Q: What does r²SCAN+rVV10 give for Cd4Te2SeS in I-42m, tetragonal?
A: The G is 14 GPa and the E-modulus is 38 GPa.

Task: estimate the r²SCAN+U result for ordered inverse spinel Mg2TiO4.
Answer: D_calc 3.54 g/cc and formation energy with respect to competing phases 4 meV per atom
In experiments on Mg2TiO4 (P4122), the density is 3.52 g/cm³ (tetragonal).